First-principles data

| formula | system | method | remark | result |
|---|---|---|---|---|
| freestanding Hf0.5Zr0.5O2 membrane with (010) faces and 6 cation layers, derived from the antipolar orthorhombic Pbca polymorph | indexing basis (a, b, c) = (10.0, 5.2, 5.1) Å, interleaved Hf and Zr planes, ε∥ = +1.5% (biaxial), both faces bare | r2SCAN+rVV10 | not checked against measurements; the k-mesh can miss a band edge | ionisation energy I measured to the upper of the slab's two vacuum levels 8.14 eV; E_vac − E_VBM at the surface with the lower E_vac 8.09 eV; depth of the conduction band minimum below the higher of the two surface vacuum levels 4.54 eV; EA (lower-vacuum-level face) 4.49 eV; calculated VBM–CBM gap (counting any surface states) 3.6 eV |
| free-standing (101) slab of polar orthorhombic (Pca21) HfO2 with 8 cation layers | polarized along c, with OH⁻ and H⁺ bound to the positive and negative surfaces respectively, each at a coverage of 2 per 36 Å² | HSE06 on r2SCAN+rVV10 geometries | this method missed its lab check; sensitive to the arrangement of H; the k-mesh can miss a band edge | IP (bulk VBM, P⁺ surface) 5.99 eV; depth of the bulk valence band maximum below the vacuum level of the negative polar face 5.99 eV |
| a free-standing (111) film of 5 cation layers cut from polar orthorhombic (Pca21) ZrO2 | polar axis c, 1×2 cell, with 3 × (F⁻ added on the positive face and O replaced by F on the negative face) per 92 Å² cell | r2SCAN+rVV10 | not checked against measurements; the k-mesh can miss a band edge | ionisation energy of the positively polarised face 6.97 eV; VBM depth below the vacuum level of the negative polar face 6.59 eV; EA of the positively polarized surface 2.96 eV; Eea (negatively polarised face) 2.58 eV; calculated VBM–CBM gap (counting any surface states) 4.0 eV |